1. m-ZrO2 (-111) slab in vacuum (P21/c, 6 cation layers), 2 H2O adsorbed per face, 2 Al for Zr and 1 O vacancy per 44 Å² cell, dopants in the second cation layer: r2SCAN on r2SCAN+rVV10 geometries (remark: the same calculation in r2SCAN+rVV10 missed its lab check) dopant segregation energy referenced to the central layers of the film (negative values favour segregation) -0.373 eV per Al